Calculated properties

ClIPb in F-43m was studied in PBE, where its volume equals 36 Å³/atom.
AlCu7 in R-3m (biaxially strained by -2.4% in the (11-20) plane) was studied in GFN1-xTB (tight binding), where its volume equals 15 Å³/atom.
HfMoN2 in P-6m2 was studied in PET-OMat-S (machine-learned potential), where its volume equals 11 Å³/atom.
Co2Si2Y in I4/mmm was studied in PET-OMat-S (machine-learned potential), where its volume equals 15 Å³/atom.